Simulation summary

Compound	Symmetry	Functional	Result
RbCu2SnCl8	P-1, no. 2	r2SCAN+rVV10	hole mass (at 22° from [10−1]) 2.6 m_e; hole mass (at 5° from [101]) 7.5 m_e
C17H12BrClN2O	P-1, no. 2	r2SCAN+rVV10	hole mass (at 4° from a) 1.3 m_e; hole mass (at 13° from [011]) 14 m_e
C4H5N3	C2/c, no. 15	r2SCAN+rVV10	hole mass (at 12° from the normal to the ab plane) 3.7 m_e; hole mass (along b) 9.1 m_e; hole mass (at 12° from a) 9.8 m_e
C30H34P2S2	P1	r2SCAN+rVV10	hole mass (along b) 2.9 m_e; hole mass (at 11° from a) 38 m_e
HgCdBr2	R-3m, no. 166	r2SCAN+rVV10	hole mass (in the ab plane) 0.80 m_e; hole mass (along c) 3.4 m_e
CeTi2O5	P-1, no. 2	r2SCAN+U	hole mass (at 9° from c) 8.0 m_e; hole mass (at 9° from the normal to the bc plane) 20 m_e
ZnN6O14	Fdd2	r2SCAN+rVV10	hole mass (along a) 40 m_e
LaPtO3	Pbcm, no. 57	DFT-r2SCAN	hole mass (along b) 2.9 m_e; hole mass (along c) 5.9 m_e; hole mass (along a) 42 m_e
sodium trifluorocuprate (NaCuF3)	P21/c, no. 14	DFT-r2SCAN	hole mass (along b) 1.4 m_e; hole mass (along a) 1.7 m_e
Ba4N2BrCl	R-3m, no. 166	r2SCAN+rVV10	hole mass (in the ab plane) 1.8 m_e; hole mass (along c) 3.2 m_e
Ag2Zr(BO3)2	C2/m, no. 12	DFT-r2SCAN	hole mass (along b) 1.2 m_e; hole mass (at 4° from the normal to the bc plane) 2.9 m_e; hole mass (at 4° from c) 5.6 m_e
GaVBr4	C2/m, no. 12	r2SCAN+U+rVV10	hole mass (along a) 0.44 m_e; hole mass (along b) 3.4 m_e
CaZnPF	P4/nmm, no. 129	DFT-r2SCAN	hole mass (in the ab plane) 0.36 m_e
RbK2ZnCl5	I4/mcm, no. 140	r2SCAN+rVV10	hole mass (in the ab plane) 6.0 m_e; hole mass (along c) 3.2 m_e
Na3Ca2PaS6	C2/m, no. 12	DFT-r2SCAN	hole mass (at 4° from the normal to the bc plane) 2.0 m_e; hole mass (along b) 2.5 m_e; hole mass (at 4° from c) 3.8 m_e
CaTi2O4	I41/a, no. 88	r2SCAN+U	hole mass (in the ab plane) 45 m_e; hole mass (along c) 21 m_e
Mg3CrN3	Cmcm, no. 63	DFT-r2SCAN	hole mass (along a) 1.1 m_e; hole mass (along c) 2.8 m_e
TbHoNCl3	C2/m	r2SCAN+rVV10	hole mass (along b) 0.78 m_e
CsLa(SeO3)2	C2/c	DFT-r2SCAN	hole mass (at 6° from a) 1.9 m_e; hole mass (along b) 7.6 m_e; hole mass (at 6° from the normal to the ab plane) 24 m_e
La3Mo4O16F	P-1, no. 2	DFT-r2SCAN	hole mass (at 4° from a) 5.8 m_e; hole mass (at 10° from b) 16 m_e; hole mass (at 5° from the normal to the ab plane) 40 m_e
Sr2MnNbO6	I4/m, no. 87	r2SCAN+U	hole mass (in the ab plane) 0.51 m_e
KCdPS4	P21/m, no. 11	r2SCAN+rVV10	hole mass (along b) 0.49 m_e; hole mass (along a) 9.1 m_e; hole mass (normal to the ab plane) 44 m_e
LiV4O10	P1, no. 1	r2SCAN+U	hole mass (along b) 7.3 m_e
K3B6O10Br	R3m	DFT-r2SCAN	hole mass (in the ab plane) 27 m_e; hole mass (along c) 20 m_e
KThO(AsO4)	C2/c	DFT-r2SCAN	hole mass (along c) 0.40 m_e
C10H16N10S2Zn	C2/c	r2SCAN+rVV10	hole mass (at 5° from c) 13 m_e; hole mass (along b) 20 m_e
ScInSeS	R3m, no. 160	DFT-r2SCAN	hole mass (in the ab plane) 0.86 m_e; hole mass (along c) 0.16 m_e
CeMn(PO4)2	P-3m1, no. 164	r2SCAN+U	hole mass (in the ab plane) 3.6 m_e; hole mass (along c) 4.8 m_e
Tl3HoSb2Se6	C2/m	r2SCAN+rVV10	hole mass (at 9° from [10−1]) 0.81 m_e; hole mass (along b) 1.1 m_e; hole mass (at 15° from [101]) 1.2 m_e
Li3PuO4	I4/mmm, no. 139	DFT-r2SCAN	hole mass (in the ab plane) 2.5 m_e; hole mass (along c) 23 m_e
Cs2CaMgSb2	P-4m2, no. 115	r2SCAN+rVV10	hole mass (in the ab plane) 1.2 m_e; hole mass (along c) 4.6 m_e
Ca3Cr2H12	P-3m1, no. 164	DFT-r2SCAN	hole mass (in the ab plane) 16 m_e; hole mass (along c) 22 m_e